Formula; Case; Theory; Remark; Result
cubic diamond (C); substitutional platinum (PtC), charge -1, spin 3/2, about Td symmetry, nucleus: Pt with 4 C at 1.88 Å, part of the defect and with the most spin; r2SCAN on HSE06 geometries; "transition-metal guests' couplings missed their lab check; the orbital term is left out, and may be large; in a test radical the isotropic part was over 25% off the all-electron value"; anisotropic ¹⁹⁵Pt hyperfine coupling constant b (A∥ = a + 2b) 0.00 MHz
H-covered Ge(110) with one adatom bound to each topmost Ge; etch step (*Ge)(*GeH)2GeF + HCl(g) → (*GeH)2GeClF + *GeH (HCl breaking the Ge-Ge back bond), cell area 1.36 nm²; HSE06-D3(BJ)//r2SCAN+rVV10; its k-points omit Γ, so the gap may be too wide; "calculated electronic band gap of the thin slab prior to the step, with surface states included 2.48 eV; position of the slab's highest filled level prior to reaction, with the vacuum level set to zero -5.36 eV; E_LUMO − E_vac of the slab before reaction -2.88 eV; calculated electronic band gap of the thin slab in the transition structure, with surface states included 1.77 eV; calculated HOMO–LUMO gap of the thin slab with the reaction products adsorbed, including surface states 2.48 eV"
interstitial H near the interface of Si3N4 on GaN(1-100); 1.3 Å into the amorphous Si3N4 from interface 2, bonded to 1 N at charge +1, bonded to 1 Si at charge -1; HISS; "one site in one model; one charge is only metastable; the H stays a proton, with its electrons on the stack's own atoms; its depth differs with its charge; the same calculation in HSE06 missed its lab check"; ε(+1/0) − E_VBM, GaN 5.68 eV
reaction Ru(CH2CHCH2)2(cod)* → Ru(CH2CHCH2)2* + cod* on Ru(0001) precovered with 7.5 NH per nm²; 1.59 nm² cell, cod: 1,5-cyclooctadiene; optB88-vdW//rev-vdW-DF2; "the same calculation in rev-vdW-DF2 missed its lab check on clean surfaces' barriers; the layer has a lower arrangement that the search missed"; "activation energy from the adsorbed reactant 2.34 eV; transition-state energy relative to the gas-phase reactant 1.28 eV"
the gas-phase dissociative electron attachment e⁻ + Pt(CO)3(NMe3) → Pt(CO)3⁻ + NMe3; -; r2SCAN-D4//ωB97X-D3(BJ); not checked against measurements; thermochemical onset at 0 K -1.11 eV
clean Cu2O(111) slab; "surface O atom (bonded to N of the adsorbate; 2.6 Å above the adsorbate-free surface's top heavy atom) beside reacted NF3 (split into NO (with O from the slab, with no bond to the surface) and 3 × F (on Cu)), adsorbate coverage of 0.81 per nm²"; r2SCAN+rVV10; "another termination may be more stable; the surface is metastable, as it has a lower form; includes a rearrangement of the slab; other products may be lower"; O(surface)-N(adsorbate) bond distance 1.09 Å
rutile O2Sn; complex formed by an indium-on-tin substitution and an indium-on-tin substitution (InSn–InSn), lowest formation energy configuration for each q; HSE06 hybrid DFT; "the supercell may bias an open shell's anisotropy; not checked against measurements"; "dE_f/dε for biaxial strain in the (001) plane, tension positive, q = 0 -147 meV/%; lowest slope of formation energy vs. tensile strain among defect orientations, uniaxial stress along [100], charge 0 -34 meV/%; highest slope of formation energy vs. tensile strain among defect orientations, uniaxial stress along [100], charge 0 -28 meV/%"
CHCCHCCHC adsorbed on the Rh (100) facet; -; rev-vdW-DF2; this method missed its lab check; formation energy referenced to gas-phase CH4 and H2 5.54 eV